Calculated properties

With HSE06 hybrid DFT, we obtain for KBrO4 [Pnma] a static dielectric constant of 7.
With r2SCAN meta-GGA, we obtain for Ba3Mn2O8 [R-3m] a bulk modulus of 79 GPa.
Calculations on Ti3NbIn2C2 [P3m1] with r2SCAN, with independent particles yield a film's extinction coefficient k at 365 nm of 2.25 and a film's refractive index n at 365 nm of 2.83.
With r2SCAN meta-GGA, we obtain for the (0001) face of Y5Si3H [P63/mcm, no. 193] a work function of 2.6 eV.